Simulation summary

We ran harmonic transition-state theory on optB88-vdW//rev-vdW-DF2 on the reaction BH2N(C(CH3)(NCH3))(CH3)* → BHN(C(CH3)(NCH3))(CH3)* + H* on Rh(111) (remark: the same calculation in rev-vdW-DF2 missed its lab check on barriers) and found that its log10(k_f/s⁻¹) at 200 °C is 13.0, its log10(k_f/s⁻¹) at 300 °C is 13.1, its log10(k_f/s⁻¹) at 400 °C is 13.1, its log₁₀(k_−1/s⁻¹), reverse step, per site with θ = 1 for each reacting adsorbate, T = 300 °C is 12.1 and its log10 of the reactive sticking coefficient at 300 °C is 0.0.